Computed values

Within DFT (r2SCAN), the (011) surface of orthorhombic ErRh₃Si₂ [Imma] (terminated by Er over 2 Rh) is found to have a work function Φ of 4.05 eV. Within DFT (r2SCAN), the (010) surface of orthorhombic CaO₆W₂ [Pmn2₁] (terminated by 2 O over Ca) is found to have a work function Φ of 3.65 eV. The (101) surface of orthorhombic CeZn₃ [Pnma] (terminated by Zn over Ce) was studied in DFT (r2SCAN), where its work function Φ equals 3.47 eV. The (101̄0) surface of trigonal Co₄Fe₃Ge₂ [P3̄m1] (terminated by FeCoGe over FeCo₂) was studied in DFT (r2SCAN), where its work function Φ equals 4.48 eV. Within DFT (r2SCAN), the (114) surface of orthorhombic Ge₄La₃Pd₄ [Immm] (terminated by Ge over Ge and LaPd) is found to have a work function Φ of 3.60 eV. Within DFT (r2SCAN), the (100) surface of L12 Pd₃Ti [Pm3̄m] (terminated by 2 Pd over TiPd) is found to have a work function Φ of 4.52 eV. Within DFT (r2SCAN), the (001) surface of orthorhombic Co₆FeMn [Amm2] (terminated by FeCo₃ over MnCo₃) is found to have a work function Φ of 4.88 eV. The (001) surface of tetragonal CaCoNiSi₂ [I4̄m2] (terminated by a half-occupied layer of Ca over Si) was studied in DFT (r2SCAN), where its work function Φ equals 2.48 eV. The (010) surface of Ga4BiAs3 [Amm2] (ending in half a plane of As over Ga) was studied in r2SCAN+rVV10, where its work function Φ equals 4.19 eV. Within DFT (r2SCAN), the (010) surface of orthorhombic GePd₃Y₄ [Pmm2] (terminated by Y₂Pd₂ over Y₂PdGe) is found to have a work function Φ of 3.37 eV. Within DFT (r2SCAN), the (101) surface of tetragonal Al₂SmZn₂ [I4/mmm] (terminated by Zn over Al) is found to have a work function Φ of 4.45 eV. Within DFT (r2SCAN), the (010) surface of LiSr2Si3 [Fddd] (ending in Li (out of LiSi2) over Si, 2 Si (out of LiSi2), 4 Sr, LiSi2, Si, Si, LiSi2 and 4 Sr) is found to have a work function Φ of 3.51 eV.